Calculated properties

| crystal | symmetry | system | functional | remark | result |
|---|---|---|---|---|---|
| GaInTe<sub>5</sub>(100) | I-4 | d<sub>slab</sub> = 11.9 Å | DFT (LDA) | - | ionization potential 5.5 eV |
| Cd2Al4Se5S3 | Cm | - | DFT (LDA) | - | density 4.697 g/cm³; mean distance to the nearest neighbour 2.471 Å; lattice constant a 12.87 Å; lattice constant b 7.427 Å; lattice constant c 7.458 Å; β of the conventional cell 125.2 ° |
| NiRuMo<sub>6</sub> | Pm-3 | - | DFT (LDA) | - | density of states within about 0.4 eV of the Fermi level 1.109 states/eV per atom |
| Hg<sub>3</sub>AsSe<sub>3</sub>SI | P6<sub>3</sub>mc | 2D sheet, 2L | r2SCAN+D3(BJ) | doubtful | ionization potential 5.4 eV |
| TaTiC<sub>2</sub>(11-20) | R-3m | d<sub>slab</sub> = 6.2 Å | DFT (PBEsol) | - | density of states within about 0.2 eV of the Fermi level 0.479 states/eV per atom |
| Cu<sub>2</sub>SrSb<sub>2</sub>(100) | P4/nmm | d<sub>slab</sub> = 11.5 Å | PBE+D3(BJ) | - | work function 3.9 eV |
| CaSiGe | R3m | - | DFT (PBEsol) | - | bulk modulus 60 GPa |
| CdMg<sub>2</sub>PI<sub>2</sub>Cl | P4/mmm | - | PET-OMat-S (machine-learned potential) | - | energy of mixing from Mg2CdPCl3 and Mg2CdPI3 in the P4/mmm structure 51.78 meV/atom |